Simulation summary

Compound; Case; Theory; Remark; Zr 3d5/2 BE (vs. E_vac of the adsorbate-free surface, one-point calibration to experiment) [eV]
hydroxylated monoclinic ZrO2(-111) surface (4.5 bridging OH/nm²); "surface Zr atom (bonded to 6 O; 1.4 Å below the adsorbate-free surface's top heavy atom) beside intact adsorbed acetic acid, areal coverage of 0.75 per square nanometer"; HSE06 ΔSCF on r2SCAN+rVV10 geometries; "its lab check passed, but had no case like this; its calibration, in a metal, may not carry over; at best metastable, as a reacted form is lower; a bond of the surface opens; less sure for a transition metal in a compound"; 186.45